AlN, Ca-S pair (Ca_Al–S_N), charge +1, spin 1/2, about Cs symmetry, nucleus: N with 3 Al at 1.89 to 1.97 Å and 1 Ca at 2.18 Å, with the most spin by r2SCAN on HSE06 geometries => e²Qq/h (¹⁴N) 4.13 MHz, Voronoi spin population of the atom 0.662 electrons
the reaction MoF5* → MoF4* + F* on Si-terminated Mo3Si(110) precovered with 14.8 F per nm², 1.35 nm² cell by r2SCAN+rVV10//rev-vdW-DF2 (remark: the same calculation in rev-vdW-DF2 missed its lab check on clean surfaces' barriers; the surface itself rearranges; an adsorbed state may be short-lived; the layer has a lower arrangement that the search missed; the layer rearranges into a higher form than its reference, and a lower one may exist; may include a further rebuilding of the surface; only an estimate, as no saddle converged) => activation energy (E_a) relative to the adsorbed reactant state 1.41 eV
single hydrogen atom at an oxygen vacancy site in amorphous In-Sn-Zn oxide, cation ratio In:Sn:Zn = 4:1:1, E_F at the CBM, chemical potentials referenced to ½O₂ and ½H₂ by HSE06 (relaxed in HSE06) (remark: a learned potential made the glass; not checked against measurements) => standard deviation of the formation energy over sites, charge state +1 0.42 eV
a-SiO₂ with a free-OH surface coverage of 1.4 groups/nm², etch step (*O)Si(OH)3 + H2O(g) → *OH + Si(OH)4(g) (H2O breaking the last Si-O back bond; once the site has reacted with 2 H2O), Si center with Si-O distances of 1.62, 1.63, 1.63 and 1.64 Å before reaction, 1.64 Å bond cleaved, 1.45 nm² simulation cell by r2SCAN+rVV10 (remark: one patch of a glass that a learned potential made; one site of one small amorphous model; the surface is metastable, as it has a lower form) => bond length d_O–H in the product for the bond formed in the reaction 0.96 Å
(0001) face of 4H-SiC with one H on each top Si atom, after adsorbing 6.1 HF units per nm², 0.98 nm² slab cell by r2SCAN+rVV10 (remark: a rebuilt layer, which a real surface needn't reach; from a provisional projection; on the hexagonally stacked one of this polytype's two terraces) => ⟨ICOHP⟩ of intact C–Si back bonds before modification (lifted surface C bearing 1 added H) -7.02 eV, mean ICOHP after surface treatment for the intact carbon–silicon back bonds of a lifted surface C attached to 1 added H -7.04 eV
ZrSiO4 (I41/amd), Al on Si's site next to N on O's site, charge +3, spin 1/2, about C1 symmetry, nucleus: Al with 4 O at 1.70 to 1.81 Å, part of the defect, 2.94 Å from the atom with the most spin by DD-PBE0 on HSE06 geometries (remark: the isotropic part lacks core polarization) => ²⁷Al isotropic hyperfine coupling constant -0.54 MHz, b(²⁷Al) = (A_∥ − A_iso)/2 0.68 MHz
Si2N2O (Cmc21), vacancy of O next to a vacancy of Si, in its lowest form at each charge by DD-r2SCAN (remark: not checked against measurements) => relaxation volume ΔV_rel of the -2 charge state, Fermi energy at the valence band edge 10.9 Å³, Ω_rel for q = -2 with E_F at the conduction-band minimum -9.3 Å³, slope of defect formation energy vs. (001) biaxial tensile strain, charge state -2, Fermi level at VBM -125 meV/%, linear coefficient of E_f(ε) for uniaxial stress in the [100] direction, ε > 0 in tension, charge state -2, ε_F at the VBM -2 meV/%
SiHCl2 adsorbed on Si-terminated CoSi2(111) precovered with 3.6 CO per nm², 1.12 nm² cell by rev-vdW-DF2 => net adsorbate charge (Bader partitioning of the electron density) -0.08 e, Δφ on adsorption 0.16 eV, highest harmonic vibrational frequency of the adsorbate 2104 cm-1